With r²SCAN+rVV10, we obtain for an unsupported (111) nanosheet comprising 5 cationic layers of m-HfO2 (P21/c) (1 × (O → 2 F) per face per cell, cell area 49 Å²) (remark: not checked against measurements) an average bond length in cation layer 1 from the surface (averaged over both surfaces) of 2.099 angstrom, an average bond length in cation layer 2 from the surface (averaged over both surfaces) of 2.125 angstrom and an average bond length in cation layer 3 from the surface (averaged over both surfaces) of 2.124 angstrom. Calculations on the gas-phase allyl/hydride exchange Ni(C3H5)Cp + Si2H6 → Ni(H)Cp + CH2CHCH2SiH2SiH3 with r²SCAN-D4//ωB97X-D3(BJ) (remark: not checked against measurements) yield a ΔrH(298 K) of 140.5 kJ mol⁻¹. With transition-state theory on rev-vdW-DF2//r²SCAN+rVV10 (no better than guessing on published processes), we obtain for the initial uptake of (tert-butylimido)tris(dimethylamido)tantalum after the inhibitor aniline (100 Pa; a full layer wherever it stays) on bare W(110) versus amorphous Si3N4 with surface densities of 4.3 nm⁻² NH2 and 4.3 nm⁻² NH (10 Pa precursor partial pressure) (remark: this method missed its lab check on sticking probabilities; first steps on ideal surfaces, not a film's selectivity; one patch of a glass that a learned potential made; the slab has a lower form; this approach missed its lab check on selectivity; uptake on W(110) is rough) a log10 of the relative uptake rate on W(110) versus Si3N4 at 150 °C of -1.1, a log10 of the relative uptake rate on W(110) versus Si3N4 at 250 °C of -1.4 and a log10 of the relative uptake rate on W(110) versus Si3N4 at 350 °C of -1.5. With r²SCAN, we obtain for interstitial H in amorphous In-Ga-O with an In/Ga atomic ratio of 1/2 (180-atom model no. 2) (remark: a learned potential made the glass; not checked against measurements) a mean O-site energy relative to the most stable form identified, over all O sites, +1 charge state of 0.79 eV and a SD of the energy over all O sites, q = +1 of 0.41 eV. Calculations on Mg on Ga's site in zinc-blende GaAs in F-43m (charge -1, no free-carrier scattering, 1e20 defects/cm³) with HSE06 (partly with r²SCAN force constants) + T-matrix and Boltzmann transport (remark: the same calculation in r2SCAN missed its lab check on dopants that give free carriers; the defect's scattering is probably a little low) yield a mean inverse phonon lifetime at 0.5 THz from defect-induced force-constant changes alone of 0.020 ns⁻¹, a mean inverse phonon lifetime at 1 THz from defect-induced force-constant changes alone of 0.40 ns⁻¹, a mean inverse phonon lifetime at 1.5 THz from defect-induced force-constant changes alone of 4.5 ns⁻¹, a mean inverse phonon lifetime at 2 THz from defect-induced force-constant changes alone of 56 ns⁻¹, a mean inverse phonon lifetime at 3 THz from defect-induced force-constant changes alone of 29 ns⁻¹ and a mean inverse phonon lifetime at 4 THz from defect-induced force-constant changes alone of 2.0 ns⁻¹. Calculations on the reaction P(SiH3)3(g) + Cl* → P(SiH3)2* + SiH3Cl(g) (exchange with a surface group; the two bonds swap partners) at a surface Ge atom on Cl/Ge(001)-(2×1) (periodic surface cell, 2.56 nm²) with r²SCAN+rVV10 yield a transition-state interatomic distance of the P–Ge bond made in the reaction of 2.34 angstrom, a transition-state interatomic distance of the Si–Cl bond made in the reaction of 2.30 angstrom, a transition-state interatomic distance of the P–Si bond broken in the reaction of 2.43 angstrom, a transition-state interatomic distance of the Ge–Cl bond broken in the reaction of 3.43 angstrom and a lower bound on the size of the imaginary frequency along the reaction coordinate at the TS of 162 cm^-1. Calculations on V_Si-V_Si in diamond cubic silicon (charge -1, spin 1/2, about Cs symmetry, nucleus: Si with 4 Si at 2.35 to 2.37 Å, 8.86 Å from the atom with the most spin, mean of 2 alike) with PBEsol on HSE06 geometries (remark: the ground state is unsure; may not be the lowest state of this charge; another electronic state than HSE06's; may be spin-contaminated; not the lowest state that a search found) yield a net unpaired spin inside the atomic Voronoi polyhedron of -0.001 electrons. Calculations on a single Cu adatom on Ta(110) with Sn in a quarter of its top layer with r²SCAN+rVV10 (remark: not checked against measurements; the added element's arrangement is assumed) yield a hopping diffusion barrier E_hop along the lowest-barrier direction of 0.761 eV and an adatom–surface atom exchange barrier, Eex of 1.137 eV. Calculations on the In_Al defect 5.5 Å beneath the Al-terminated (110) surface of γ-TiAl (indices given with respect to the four-atom unit cell) with rev-vdW-DF2 yield an In height above the topmost atoms of the clean surface of -5.51 angstrom, an off-site displacement of In of 0.03 angstrom, a distance between In and the closest Al atom of 2.84 angstrom, a distance between In and the closest Ti atom of 2.88 angstrom, a Bader charge of the indium atom of -1.22 e and a maximum host-atom displacement Δr_max of 0.08 angstrom. Calculations on an additional H atom in a-Cu50Zr50 (mean of the per-cell values) with r²SCAN on a learned potential's geometries (remark: a learned potential made the glass) yield a mean hop length along the easiest endless path of 1.5 Å. Calculations on the transfer of one nitrogen atom from adsorbed MoNI2 to the Mo/N-terminated β-Mo2N(001) surface to leave adsorbed MoI2 with RPBE//rev-vdW-DF2 (remark: this method puts whole depositions too far uphill; the program warned about an electronic state) yield a ΔrE for separately adsorbed species of -0.01 eV. Calculations on antipolar orthorhombic (Pbca) ZrO2 with Ce on 6.25% of the cation sites (clamped to the polar phase's (111) plane at +3% biaxial strain, in its own lowest orientation, one quasi-random Zr30Ce2O64 cell) with HSE06 on r²SCAN+rVV10 geometries (remark: not checked against measurements) yield a theoretical Eg (counting any defect levels) of 3.79 eV. With HSE06 on r²SCAN geometries, we obtain for a Ga atom (bonded to 5 O; 3.80 Å from the defect) at interstitial H (charge -1; as H on metal; nearest metals Zn at 1.6 Å, Ga at 2.6 Å, Ga at 2.7 Å, Ga at 3.1 Å and Ga at 3.1 Å) in amorphous In-Ga-Zn oxide (In:Ga:Zn = 2:3:1) (remark: such values missed their lab check; a learned potential made the glass; usually not the lowest form at this charge) a NQCC C_Q for Ga-71 of -20.9 MHz. With HSE06, we obtain for the point defect Si_As in monoclinic arsenic telluride (at the 4i position with 6 Te nearest neighbours at 2.87 Å on average) (remark: a charge may not be stable; this method missed its lab check on levels) a PL FWHM (300 K, hole capture, initial charge -1) of 0.19 eV. With transition-state theory on r²SCAN+rVV10, we obtain for the reaction phenol → C6H5O* + H* (by C-H scission, with the H going to the surface's N) on bare TiN(100) (1.16 nm² cell, gas at 10 Pa) (remark: this method missed its lab check on sticking probabilities; the product can fall back, so it assumes a further step that takes 1 s; with estimated vibrations) a log10 of the site-normalised net rate (s⁻¹) at 150 °C, parallel reactions not considered of -13.8, a log10 of the site-normalised net rate (s⁻¹) at 250 °C, parallel reactions not considered of -13.7, a log10 of the site-normalised net rate (s⁻¹) at 350 °C, parallel reactions not considered of -13.7 and a log10 of the site-normalised net rate (s⁻¹) at 450 °C, parallel reactions not considered of -13.6. Calculations on interstitial P in 4H-SiC in P63mc (4H polytype, charge +1) with PBEsol (remark: from a small supercell, whose images affect the defect strongly) yield a separation of phosphorus from its 2nd nearest neighbouring silicon atom of 2.37 angstrom, a k_stretch(P–Si) for the 2nd closest Si atom to P of 6.2 eV/Å², a 3rd shortest P–Si interatomic distance of 2.41 angstrom and a P–Si bond-stretching force constant k (3rd closest Si atom) of 5.4 eV/Å².